First-principles data

When Nb3V2B6 in Cmmm is calculated with r2SCAN meta-GGA, the unscreened free-electron (Drude) plasma energy is 4.57 eV, the smallest eigenvalue of the unscreened plasma frequency tensor is 4.25 eV, the lowest plasmon excitation energy is 23.18 eV, the percentage of solar radiation absorbed by an opaque slab is 41 %, the light transmittance τv of a 10 nm layer is 22 % and the width of the hyperbolic frequency range is 0.00 eV.
When RuC4O4 in Ibam is calculated with GW (G₀W₀@r2SCAN), the calculated Eg is 3.5 eV.
When YCu6O8 in Fm-3m is calculated with r2SCAN meta-GGA, the Curie-Weiss temperature θCW is -143 K.
We ran r2SCAN meta-GGA on Sc2NiIn in P4/mmm and found that its elastic constant C11 is 149 GPa, its elastic constant C12 is 54.0 GPa, its elastic constant C13 is 71.9 GPa, its elastic constant C33 is 115 GPa, its elastic constant C44 is 53.3 GPa and its elastic constant C66 is 48.5 GPa.